* Magnéli phase purple tungsten oxide: rev-vdW-DF2 spin magnetic moment of W 0.00 μB
* NaYbS2 (R-3m): r2SCAN+D4 spin magnetic moment of Yb 0.77 μB